Simulation summary

Calculations on YBeC (P63/mmc) with r2SCAN meta-GGA yield a bulk modulus of 145 GPa.

With r2SCAN meta-GGA, we obtain for ZnGaAlTe4 (I-4, #82) an electronic permittivity by r2SCAN of 8.28.

With r2SCAN meta-GGA, we obtain for Fe11Co3Rh2 (Pm-3m, #221) a largest atomic moment of 3.03 μB, a magnetisation of 2.30 T, a size of the spin polarisation at Fermi level of 44 % and a lead of parallel spins over the best other order of 263 meV per magnetic atom.

With r2SCAN+rVV10, we obtain for rubidium hexabromoplatinate (P-3m1, #164) a net moment of 0.00 μB/atom.

With r2SCAN meta-GGA, we obtain for GdWC2 (Pnma, #62) a shear modulus of 115.4 GPa and a Young's modulus of 292 GPa.

Calculations on Hf3TeSe2S3 (Cm) with r2SCAN+rVV10 yield a density of 6.66 g/cm³, an energy above competing phases of 13 meV/atom and a cohesive energy of 5.70 eV/atom.

Calculations on SrLu2PtO5 (P4/mbm, #127) with r2SCAN+rVV10 yield an energy of formation of -2.97 eV/atom.

With r2SCAN meta-GGA, we obtain for RbSrBi (P4/nmm, #129) an energy of formation of -0.87 eV/atom.

Calculations on lithium aluminum sulfate (P-4, #81) (compare: mixture) with DFT (PBEsol) yield a volume in PBEsol of 15.08 Å³ per atom and a formation energy in PBEsol of -1.907 eV per atom.

With HSE06 hybrid DFT, we obtain for NaAl(CO3)2 (R32) a calculated band gap of 6.11 eV.

Calculations on RaBaSiS4 (Pnma, #62) with r2SCAN+rVV10 yield a density of 4.45 g/cm³, an energy above competing phases of 43 meV/atom and a cohesive energy of 4.86 eV/atom.

With r2SCAN meta-GGA, we obtain for KTcAgH9 (Amm2) a volume of 10.2 Å³/atom.